First-principles data

Q: What does HSE06 give for RuNi2Si4 (space group R-3m, No. 166)?
A: The density of states N(E) averaged over approximately E_F ± 0.2 eV is 0.306 states/eV per atom.

Task: estimate the r2SCAN result for LaCdSbS (space group R-3m) (on the lattice of LaZnSbS).
Answer: average nearest-neighbor distance 2.804 Å and ⟨d⟩ from the Cd site to its 4 NNs 2.861 Å

Q: What does PBEsol give for kesterite-type Cu2ZnGeTe4 (under an applied pressure of 6 GPa)?
A: The calculated energy gap is 0.00 eV.

Q: What does HSE06 give for VCrIr6 (space group P4/mmm, No. 123)?
A: The calculated energy gap is 0.00 eV.

Q: What does LDA give for SiSeS (space group Pbcm, No. 57) (ordering with Pbcm symmetry, 67% of pairs unlike) (remark: doubtful: it includes the strain energy of another functional's geometry)?
A: The ΔE_f is -0.52 eV per atom.

Task: estimate the PBEsol result for MnAuNiAl (space group Pmmm) (on the lattice of MnRhNiAl).
Answer: density of states N(E) averaged over approximately E_F ± 0.2 eV 0.620 states/eV per atom, average electron speed at the Fermi level 3.922 10⁵ m/s, spin polarization near the Fermi level -51.19 %, largest single-site spin moment (m_max) 3.343 μB, magneto-crystalline anisotropy energy per atom (positive values indicate an easy axis) -0.033 meV per atom and MAE per unit volume (positive for easy-axis anisotropy) -0.420 MJ/m³

Q: What does r2SCAN give for ZrAgGe2 (space group P4/nmm)?
A: The density of states N(E) averaged over approximately E_F ± 0.2 eV is 0.400 states/eV per atom, the polycrystalline shear modulus in the Voigt-Reuss-Hill approximation is 65.07 GPa, the Hill-averaged Young's modulus is 164.4 GPa, the elastic constant C11 is 197.5 GPa, the elastic constant C12 is 97.22 GPa and the elastic constant C13 is 75.97 GPa.

Task: estimate the LDA result for CoAu3C6N6 (space group P-31m, No. 162).
Answer: harmonic mean of the directional hole effective masses 1.121 m_e

Task: estimate the PBEsol result for Y2Fe17 (space group R-3m).
Answer: calculated energy gap 0.00 eV

Q: What does HSE06 give for K4Mg2SnSi (space group Amm2)?
A: The cell volume per atom is 37.1 A^3/atom.

Task: estimate the r2SCAN+rVV10 result for rhombohedral graphite (carbon) (under uniaxial strain of +1% in the [11-20] direction).
Answer: calculated energy gap 0.00 eV
In the lab, C (diamond, Fd-3m) shows a band gap of 5.45 eV (undoped).

Task: estimate the MACE-MPA-0 (machine-learned potential) result for VSi4C5 (space group R3m, No. 160).
Answer: compression modulus 193 GPa